Simulation summary

PBEsol against the same structure relaxed again gives CaMn₂O₄ [Fdd2] (compare: structure) an energy in PBEsol above the lower structure in its try's report of 38 meV per atom.

PBEsol against the same structure relaxed again predicts that bismuth thioiodide (BiSI) [P3̄m1] (compare: structure) has an energy in PBEsol above the lower structure in its try's report of 28 meV per atom.

PBEsol against the same structure relaxed again predicts that LaRuSi₂ [Cmcm] (compare: structure) has an energy in PBEsol above the lower structure in its try's report of 12 meV per atom.